{"compound": "MgSb2P2O10", "space_group": "P1", "system": "C substitutional on P (CP) (site 1 of 2), on 1 of 6 sublattice sites", "method": "N12-SX", "computed max. energy gap near E_F [eV]": 1.696, "computed HOMO-LUMO gap [eV]": 1.188, "total spin moment per cell [Bohr magnetons]": 1, "maximum site-projected spin moment [Bohr magnetons]": 0.417}
{"compound": "SrGaF5", "space_group": "C2/c", "system": "Cl substituting for F (site 3 of 3), 1 in 20", "method": "DD-RSH-CAM", "computed max. energy gap near E_F [eV]": 10.11, "computed HOMO-LUMO gap [eV]": 10.11}